Computed values

formula; symmetry; case; method; DOS near E_F (about ±0.4 eV) [states/eV per atom]
Ge5Se7; C2/m; [100] axis strained uniaxially by +3%; WC; 0.302